LaCoSi (No. 129); WC; density of states within about 0.2 eV of the Fermi level 0.509 states/eV per atom; spin polarisation near the Fermi level 38.09 %; largest spin moment on one atom 0.364 μB